Calculated properties

* BaLa2Au [P4mm]: r2SCAN+SOC calculated energy band gap 0.00 eV